First-principles data

* monoclinic hafnium(IV) oxide, (Ta$_\text{Hf}$ + Mg$_\text{Hf}$) complex, charge 0, spin 1/2, about C1 symmetry, nucleus: O with 1 Mg at 2.16 Å and 2 Hf at 2.17 to 2.23 Å, with the most spin: DD-PBE0 on HSE06 geometries (remark: this charge is never the stable one) isotropic hyperfine parameter a for ¹⁷O -42.7 MHz, ¹⁷O dipolar hyperfine coupling T (A∥ = a$_{iso}$ + 2T) -126 MHz, ¹⁷O quadrupole coupling constant -15.0 MHz, net unpaired spin inside the atomic Voronoi polyhedron 0.863 electrons